Simulation summary

According to r²SCAN, orthorhombic Ba<sub>2</sub>N<sub>2</sub>Ni<sub>3</sub> (Aea2) has a saturation magnetic polarisation J<sub>s</sub> of 0.10 T and a spin polarization ratio at the Fermi level of 5 %.
According to r²SCAN, Ta2CAs (R3m) has a 4p orbital population per As atom (occupied states) of 3.6 and a normalized first moment of the occupied As 4p projected density of states about E<sub>F</sub> of -4.62 eV.
According to r²SCAN, monoclinic Ca<sub>2</sub>GaO<sub>6</sub>Pt (P2<sub>1</sub>/c) has a density of states at the Fermi energy including spin-orbit interaction of 0.48 per eV per atom.
At the r²SCAN level, Ca2MnH6 (Fm-3m) shows a calculated minimum direct band gap of 0.56 eV.
At the r²SCAN level, Sc4CSb2 (I4/mmm) shows a mean atomic volume of 20.9 Å^3/atom.
According to r²SCAN, C15 uranium dialuminide has a ⟨V<sub>Bader</sub>⟩(U) of 23.7 Å^3 and a ⟨V<sub>Bader</sub>⟩(Al) of 17.7 Å^3.
According to r²SCAN, orthorhombic Co<sub>2</sub>Ge<sub>7</sub>La<sub>3</sub> (Cmmm) (remark: metallic, and in good metals electrons carry most of the heat) has a bulk-to-shear modulus ratio of 1.71, a v<sub>l</sub> of 4.71 km s⁻¹, a shear wave velocity of 2.70 km s⁻¹, a v<sub>m</sub> of 3.00 km s⁻¹, a θ<sub>D</sub> of 329 K and a minimum lattice contribution to the thermal conductivity of 0.76 W/(m K).
At the r²SCAN level, ordered Rb$_{1.5}$K$_{0.5}$TlF$_{3}$ (C2/m) shows an energy above the hull (EAH) of 20 meV atom⁻¹, a cohesive energy (E<sub>coh</sub>) of 3.57 eV per atom, a D<sub>calc</sub> of 5.27 g/cm³ and a formation energy with SOC of -2.500 eV per atom.
At the r²SCAN level, orthorhombic Ag<sub>2</sub>Ba<sub>3</sub>Mg<sub>9</sub> (Immm) shows a mean atomic volume of 29.8 Å^3/atom.
At the r²SCAN level, orthorhombic B<sub>3</sub>CoHf (Cmcm) shows a shear modulus of elasticity of 210 GPa, a Young's modulus E of 499 GPa, a Poisson ratio (ν) of 0.19, a D<sub>calc</sub> of 9.87 g/cm³, a K of 267 GPa and a Ranganathan–Ostoja-Starzewski anisotropy index of 0.06.
According to r²SCAN, hexagonal Al<sub>3</sub>Si<sub>2</sub>Y<sub>3</sub>Zn (P-62m) has an imaginary part of the interband dielectric function at 0.5 eV of 28, an imaginary part of the interband dielectric function at 0.75 eV of 24, an imaginary part of the interband dielectric function at 1 eV of 28, an imaginary part of the interband dielectric function at 1.25 eV of 26, an imaginary part of the interband dielectric function at 1.5 eV of 29 and an imaginary part of the interband dielectric function at 2 eV of 29.
According to r²SCAN, orthorhombic Pt<sub>2</sub>ScSi (Cmcm) has a d<sub>NN</sub>(Pt–Si) of 2.43 Å and a d<sub>NN</sub>(Sc–Si) of 2.77 Å.
According to r²SCAN, tetragonal Ge<sub>2</sub>MnRhY (I-4m2) has a maximum ρλ over the transport axes of 34.6 ×10⁻¹⁶ Ω m².
According to r²SCAN, rhombohedral C<sub>2</sub>MgO<sub>6</sub>Rb<sub>2</sub> (R-3m) has a d<sub>NN</sub>(C–O) of 1.29 Å, a d<sub>NN</sub>(Mg–O) of 2.11 Å and a d<sub>NN</sub>(Rb–O) of 2.83 Å.
According to HSE06, rhombohedral ordered Rb<sub>1.5</sub>Li<sub>1.5</sub>Sb (R-3m) has a calculated minimum direct band gap of 1.84 eV, a calculated band gap in the presence of spin-orbit coupling of 1.57 eV and a calculated minimum direct band gap with spin-orbit coupling of 1.68 eV.
At the HSE06 level, TiGeSe3 (Pnma) shows a calculated energy band gap of 0.59 eV.